We ran HISS+SOC on the monoclinic Mg2Zn3S4Se(010) surface [#8] (thickness t = 7.8 Å) and found that its EA is 2.96 eV.

We ran DFT (r2SCAN) on orthorhombic lutetium copper lead selenide (LuCuPbSe3) [#63] and found that its formation enthalpy is -1.15 eV/atom.

We ran WC on triclinic titanium niobium carbide (Ti2Nb2C3) [#2] and found that its electronic density of states near the Fermi level (within about 0.4 eV) is 0.402 states/eV per atom.

When a neutral interstitial Cu atom (Cu(i)) in monoclinic TaW3S7Se [#6] (pure-element reservoirs, 24-atom supercell) is calculated with DFT (r2SCAN) (remark: doubtful: it includes the strain energy of another functional's geometry), the E_f is 0.02 eV.

We ran DFT (LDA) on monoclinic Si3Te4 [#12] and found that its average volume per atom is 25.4 A^3/atom.

When the (001) facet of tetragonal scandium indium oxide (Sc4In2O) [#139] (thickness t = 22.6 Å) is calculated with DFT-PBEsol, the calculated band gap is 0.00 eV.

When the (010) facet of monoclinic hafnium niobium nickel silicide (HfNbNiSi2) [#12] (thickness t = 5.7 Å) is calculated with N12, the work function Φ is 4.07 eV.

We ran MACE-MPA-0 (machine-learned potential) on trigonal HfNbCSn [#164] and found that its K_0 is 171 GPa.

When Sr3Mg2 [P4/mmm] is calculated with hybrid DFT (HSE06) (remark: doubtful: it includes the strain energy of another functional's geometry), the formation enthalpy is -0.04 eV/atom.

When Sc6C2Bi3 [I4/mmm] is calculated with BEEF-vdW, the electronic density of states near the Fermi level (within about 0.4 eV) is 0.397 states/eV per atom.

When a neutral In monovacancy (V(In)) (site 2 of 2) in trigonal indium gallium aluminum antimonide (InGaAlSb3) [#156] (36-atom supercell) is calculated with DFT (r2SCAN) (remark: doubtful: the moment doesn't fit the electron count, so bands are partly filled on this k-mesh), the net spin magnetisation per cell is 0.777 μ_B and the maximum atom-resolved spin moment is 0.151 μ_B.

When orthorhombic intermetallic ZrVNb6 [#38] is calculated with DFT (r2SCAN), the average volume per atom is 18.0 A^3/atom.

We ran HISS on tetragonal ordered Sr0.8Ca0.2O [#87] and found that its calculated minimum direct band gap is 5.758 eV.

When hexagonal scandium zirconium tin carbide (ScZrSnC) [#187] is calculated with PET-OMAD-S (machine-learned potential), the lowest q = 0 optical phonon frequency ν_opt (minus sign if imaginary) is 55.82 1/cm.

We ran DFT (r2SCAN) on a neutral Al interstitial in In3Al2AsSb4 [C2] (30-atom cell, from the pure elements) and found that its E_f is 2.68 eV.

When a freestanding sheet of orthorhombic PdGeS3 [#36] (2 monolayers) is calculated with rev-vdW-DF2, the calculated minimum direct band gap is 0.967 eV.

We ran HSEsol+SOC on monoclinic lutetium tantalum oxide (LuTaO4) [#12] and found that its CBM effective mass is 1.02 m_e.

When Hf replacing Ca (Hf(Ca)) in orthorhombic calcium rhodium platinum silicide (Ca2RhPt3Si4) [#21] (1 out of 6) is calculated with HSEsol, the electronic density of states near the Fermi level (within about 0.4 eV) is 0.279 states/eV per atom.

When monoclinic Cs2Ga2As2O [#12] is calculated with r²SCANh, the calculated band gap is 1.81 eV.

When Ni replacing Te (Ni(Te)) in orthorhombic TeO2 [#19] (dopant: Ni, 25%) is calculated with DFT (r2SCAN), the net spin magnetisation per cell is 2 μ_B and the maximum atom-resolved spin moment is 1.657 μ_B.

We ran r²SCAN+D3(BJ)-ATM+SOC on a neutral Nb monovacancy (V(Nb)) (site 1 of 4) in trigonal Nb4MoCN4 [#156] (pure-element reservoirs, 40-atom supercell) (remark: doubtful: it includes the strain energy of another functional's geometry) and found that its E_f is 4.36 eV.

When Si replacing P (Si(P)) (site 2 of 4) in monoclinic Ga4NP2As [#8] (1 out of 12) is calculated with DFT (r2SCAN), the ΔE_sub is 1.89 eV.

Experimentally, undoped PbSnS2 (Pnma) has an optical gap of 1.05 eV. We ran hybrid DFT (HSE06) on Ga replacing Sn (Ga(Sn)) in rhombohedral lead tin sulfide (PbSnS2) [#160] (1 out of 7) and found that its calculated largest gap near E_F is 0.238 eV and its calculated ε(lowest unoccupied) − ε(highest occupied) is 0.000 eV.

We ran DFT (r2SCAN) on rhombohedral Ti4NbCN4 [#166] and found that its lattice parameter a is 3.022 Å and its unit cell dimension c is 37.39 Å.

We ran DFT (r2SCAN) on the (010) surface of Ge3Si [Pmm2] (13.0 Å film, hydrogen-capped) and found that its calculated band gap is 0.70 eV.

We ran DFT (r2SCAN) on the (100) surface of Co3Pt3Ni2 [Immm] (5.4 Å film) and found that its electronic density of states near the Fermi level (within about 0.2 eV) is 0.927 states/eV per atom, its spin polarization near E_F is -67.08 % and its maximum atom-resolved spin moment is 2.277 μ_B.

We ran hybrid DFT (HSE06) on the tetragonal ordered Sr0.5Ca0.5Te2(100) surface [#125] (thickness t = 10.3 Å) and found that its EA is 3.60 eV.

We ran HISS on the tetragonal intermetallic La2Rh2Pd(100) surface [#127] (thickness t = 3.7 Å) (remark: doubtful: it includes the strain energy of another functional's geometry) and found that its surface energy per unit area is 1.06 J m⁻².

When the (110) facet of tetragonal niobium ruthenium germanide (NbRu3Ge2) [#123] (thickness t = 8.5 Å) is calculated with rev-vdW-DF2, the electronic density of states near the Fermi level (within about 0.2 eV) is 0.463 states/eV per atom.

We ran DFT (r2SCAN) on a neutral Au monovacancy (V(Au)) (next to 12 Au) in monoclinic intermetallic Au6ZnGa [#12] (pure-element reservoirs, 32-atom supercell) (remark: doubtful: it includes the strain energy of another functional's geometry) and found that its E_f is 0.15 eV.

We ran PET-OMat-S (machine-learned potential) on a neutral La monovacancy (V(La)) in tetragonal lanthanum copper manganese germanide (La2Cu3MnGe4) [#115] (pure-element reservoirs, 30-atom supercell) and found that its E_f is 4.06 eV.

We ran DFT-PBEsol on Pd replacing Zr (Pd(Zr)) in hexagonal zirconium oxide (Zr3O) [#182] (1 out of 18) and found that its ΔE_sub is 0.52 eV.